Computed values

At the rVV10 level, CdSiSeTe2 (R3m) (-2.4% biaxial strain in the (0001) plane) shows a strain along the (0001) plane normal of 2.021 %.
According to GGA-PBEsol, HfZrTi₂Nb₂N₆ (P3m1, trigonal) (-1.2% biaxial strain in the (0001) plane) has a strain along the (0001) plane normal of 1.044 %.
At the r²SCAN level, zinc sulfide (ZnS) (P3m1, trigonal) (-3.6% biaxial strain in the (0001) plane) shows a strain along the (0001) plane normal of 2.329 %.
At the GGA-PBEsol level, CdCu₃SnSiO₈ (R3m, rhombohedral) (-1% biaxial strain in the (0001) plane) shows a strain along the (0001) plane normal of 1.330 %.
At the GGA-PBE level, FeNiSi2O6 (R-3) (+1% biaxial strain in the (0001) plane) shows a strain along the (0001) plane normal of -0.929 %.
According to GGA-PBE, TaSi₅C₆ (P3m1, trigonal) (+3% biaxial strain in the (0001) plane) has a strain along the (0001) plane normal of -0.923 %.
According to r²SCAN, HfTi₄C₂N₃ (R3m, rhombohedral) (+0.5% biaxial strain in the (0001) plane) has a strain along the (0001) plane normal of -0.266 %.
At the GGA-PBE level, ordered W₀.₅Mo₀.₅N (P3m1, trigonal) (-0.8% biaxial strain in the (0001) plane) shows a strain along the (0001) plane normal of 0.449 %.
According to PBE+D3(BJ), indium sulfide (InS) (P-6m2, hexagonal) (-1.5% biaxial strain in the (0001) plane) has a strain along the (0001) plane normal of 1.115 %.
According to rev-vdW-DF2, NiBrI (R3m) (+1% biaxial strain in the (0001) plane) has a strain along the (0001) plane normal of -0.648 %.
At the GGA-PBEsol level, SbFeO3 (R3c) (-0.5% biaxial strain in the (0001) plane) shows a strain along the (0001) plane normal of 0.183 %.
At the r²SCAN level, Bi2SbTe3 (P-3m1) (-2.4% biaxial strain in the (0001) plane) shows a strain along the (0001) plane normal of 6.032 %.
At the GGA-PBE level, rhombohedral FeF₃ (R-3c, rhombohedral) (-1.5% biaxial strain in the (0001) plane) shows a strain along the (0001) plane normal of 0.495 %.
According to GGA-PBE, ordered In₁.₅Ga₀.₅O₃ (R3, rhombohedral) (-1% biaxial strain in the (0001) plane) has a strain along the (0001) plane normal of 0.939 %.
At the GGA-PBEsol level, intermetallic RuIrCo (P3m1, trigonal) (-2.25% biaxial strain in the (0001) plane) shows a strain along the (0001) plane normal of 1.053 %.
According to GGA-PBE, Zr2MnCoSe2 (R3m) (-1% biaxial strain in the (0001) plane) has a strain along the (0001) plane normal of 0.999 %.
According to GGA-PBEsol, Hf₅AlSiC₃ (R3m, rhombohedral) (+2% biaxial strain in the (0001) plane) has a strain along the (0001) plane normal of -1.222 %.
According to GGA-PBE, Hg₂AsF (P-6m2, hexagonal) (-0.75% biaxial strain in the (0001) plane) has a strain along the (0001) plane normal of 0.336 %.
At the PBE+D3(BJ) level, ordered Hf₀.₅Zr₀.₅S₂ (P-3m1, trigonal) (+3% biaxial strain in the (0001) plane) shows a strain along the (0001) plane normal of -1.285 %.
According to GGA-PBE, CdZn2O3 (P3m1) (-1% biaxial strain in the (0001) plane) has a strain along the (0001) plane normal of 0.898 %.
At the GGA-PBEsol level, Al₃Ga₃N₄As₂ (P3m1, trigonal) (+2.4% biaxial strain in the (0001) plane) shows a strain along the (0001) plane normal of -1.585 %.
At the PBE+D3(BJ) level, CuSb₂GaTe₅ (P3m1, trigonal) (+3.6% biaxial strain in the (0001) plane) shows a strain along the (0001) plane normal of -4.072 %.
At the GGA-PBEsol level, lithium platinum fluoride (LiPtF₆) (R-3, rhombohedral) (+0.75% biaxial strain in the (0001) plane) shows a strain along the (0001) plane normal of -0.433 %.
At the GGA-PBE level, Sc2InAlO6 (R3) (-2% biaxial strain in the (0001) plane) shows a strain along the (0001) plane normal of 1.684 %.